Calculated properties

Crystal  System  Functional  Remark  Change in adsorption energy from the clean surface (positive if weaker) [eV]
HCOO adsorbed on Ru(0001) precovered with 1.9 chd per nm²  1.59 nm² cell, chd: 1,3-cyclohexadiene  optB88-vdW//rev-vdW-DF2  the same calculation in rev-vdW-DF2 missed its lab check on clean surfaces; the clean surface's cell may differ in width  -0.09